RPBE run on AgPd7O12 (P2/m), (001) surface, slab: large finished: adsorption energy of OH by RPBE = 1.47 eV, adsorption energy of OOH by RPBE = 4.24 eV, adsorption energy of OH less that of OOH by RPBE = -2.77 eV
RPBE run on Pd7AuO12 (P2/m), (001) surface, slab: large finished: adsorption energy of OH by RPBE = 0.97 eV, adsorption energy of OOH by RPBE = 4.13 eV, adsorption energy of OH less that of OOH by RPBE = -3.16 eV